DFT results

InGaZnO4 (amorphous, quench rate = 3 K/ps), In atom (neighbours O at 2.05, 2.10, 2.12, 2.15 and 2.25 Å; nearest metal Ga at 3.02 Å; 2.12 Å from the defect) at an O vacancy (charge +2; the missing O was bonded to 1 In, 1 Ga and 2 Zn; nearest metals Ga at 1.9 Å, In at 2.1 Å, Zn at 2.5 Å, Zn at 2.5 Å and In at 3.7 Å) by HSE06 on r2SCAN geometries (remark: such values missed their lab check, which had only other elements; a learned potential made the glass) => C_Q(¹¹⁵In) -118 MHz, EFG asymmetry parameter η 0.44